First-principles data

compound & case & theory & remark & φ (uncoated substrate) [eV] \\
\hline
clean copper (111) surface & ordered monolayer of the phosphonic acid C2H7O3P (R-PO(OH)2 → RPO3H* + ½ H2, R = ethyl), 4.55 molecules per nm², 1 per cell & optB88-vdW on rev-vdW-DF2 geometries & not checked against measurements; noisy by about 0.05 eV & 5.07 \\
clean molybdenum (110) surface & ordered monolayer of the carboxylic acid C19H38O2 (R-COOH → RCOO* + ½ H2, R = octadecyl), 4.77 molecules per nm², 1 per cell & rev-vdW-DF2 & not checked against measurements & 4.82 \\